Calculated properties

With MACE-MPA-0 (machine-learned potential), we obtain for Fe$_{3}$Co$_{5}$ (Pmm2) (remark: without LO-TO splitting) a highest zone-center phonon frequency of 273 cm-1.